At the harmonic transition-state theory on rev-vdW-DF2 level, the reaction HCOOH* → CHOH* + O* on Rh(111) precovered with 3.0 CH2CHCH2 per nm² (1.01 nm² cell) (remark: this method missed its lab check on clean surfaces' barriers) shows a 200 °C forward rate constant, log10(k/s⁻¹) of 2.4, a 300 °C forward rate constant, log10(k/s⁻¹) of 4.1 and a 400 °C forward rate constant, log10(k/s⁻¹) of 5.3. At the RPBE on r²SCAN geometries level, Sb_Ta substitutional defect in amorphous Ta50Si20N30 (mean over sites) (remark: not checked against measurements; a learned potential made the glass; sites were chosen for an easy hop of the host's atom) shows a barrier to jump into a neighbouring Ta vacancy of 0.33 eV.